DFT results

1. TaSrNO2 (I4cm, No. 108), Sr-site Y (YSr), substitution level 1/8: optB88-vdW theoretical largest gap near EF 1.353 eV, theoretical energy gap between occupied and unoccupied states 0.000 eV; vs measured: undoped TaSrNO2 (I4/mcm): band gap = 2.1 eV
2. AlZn2Y2(100) surface (P4/mbm, No. 127), 6.9 Å thick film: HSE06 DOS near EF (about ±0.2 eV) 0.689 states/eV per atom
3. Bi2Ag9Y (C2/m, No. 12), neutral Y-on-Ag antisite defect (YAg) (site 1 of 3), 36-atom simulation cell: r2SCAN average outward relaxation of the first-neighbor shell around the defect 0.138 angstrom, max. displacement of host atoms 0.166 angstrom
4. Zn3Cd2S3Se2(100) surface (Imm2, No. 44), 6.0 Å thick film: PBEsol VBM depth below vacuum 5.65 eV